First-principles data

We ran r2SCAN on a neutral As vacancy in Ba2Ag2AsSb [P-6m2] (24-atom simulation cell) (remark: doubtful: the moment doesn't fit the electron count, so bands are partly filled on this k-mesh) and found that its total spin moment ms of the cell is 0.556 μ_B and its largest local spin magnetic moment μ_spin is 0.023 μ_B. When CuZn2Al [I4/mmm] is calculated with r2SCAN, the volume per atom is 14 Å3/atom. When Ca2Mg3Y [P4/mmm] is calculated with r2SCAN, the cell length a is 3.864 Å and the length of lattice vector c is 12.09 Å. When Ga2SnTe [I-42d] is calculated with PET-OMat-S (machine-learned potential), the C44 is 24.38 GPa and the Poisson's ratio (Hill) is 0.270. When Sc4Sb4SeS3 [I4mm] is calculated with r2SCAN, the volume per atom is 22 Å3/atom. We ran PBEsol on a (110) slab of Ti2TaSb [P4/mmm] (4.9 Å thick film) and found that its surface energy σ is 1.6 J m⁻². We ran PBEsol on TiPd4Ni3Ge4 [P-42m] and found that its cell length a is 5.115 Å, its length of lattice vector c is 6.411 Å, its ρ is 9.307 g/cm3, its mean nearest-neighbour distance is 2.426 Å and its shortest nearest-neighbor distance is 2.360 Å. When Mn substituting for Ni in RhPt9Ni2 [P4/mmm] (1 in 8) is calculated with r2SCAN, the energy of substitution is -1.6 eV. When Na on the Zr site in Zr3O [R-3c] (1 in every 24 substituted) is calculated with HSE06 (remark: doubtful: it includes the strain energy of another functional's geometry), the energy of substitution is 2.6 eV. We ran r²SCAN+SOC on Ba on the Sr site in SrCuZn3 [C2/c] (1 in every 6 substituted) and found that its density of states within about 0.4 eV of the Fermi energy is 0.501 states/eV per atom. We ran r2SCAN on a (001) slab of Zr8Bi [I4/mmm] (6.3 Å thick film) and found that its surface energy σ is 1.5 J m⁻². We ran r²SCAN+SOC on Y4Ir2Pd [R-3m] and found that its density of states within about 0.2 eV of the Fermi energy is 0.497 states/eV per atom. We ran r²SCAN+SOC on a (100) slab of Sr4Sb2N [I4/mmm] (5.0 Å thick film) and found that its theoretical bandgap energy is 0.0 eV. We ran BEEF-vdW on a (110) slab of fluorite-type HgF2 (3.9 Å thick film) and found that its ionisation energy is 7.9 eV. When Na on the Mg site (site 1 of 2) in beta-MgMoO4 [C2/m] (1 in every 8 substituted) is calculated with r²SCAN+rVV10, the energy of substitution is 4.6 eV. We ran PBEsol on Sb substituting for Ca in CaB4O7 [Pmn21] (1 in 4) and found that its total spin moment ms of the cell is 1 μ_B and its largest local spin magnetic moment μ_spin is 0.267 μ_B.